First-principles data

According to r2SCAN, SrRuSn3 (I4mm) (remark: doubtful: a reported test of magnetic order or of stability may not show what is said of it) has a D(E) averaged from about 0.4 eV below to about 0.4 eV above E$_F$ of 0.604 states/eV per atom.

At the PBEsol level, substitutional zinc on the palladium site (ZnPd) in BaPd$_3$Ga$_2$ (P6/mmm, No. 191) (1 in 18) shows a D(E) averaged from about 0.4 eV below to about 0.4 eV above E$_F$ of 0.384 states/eV per atom.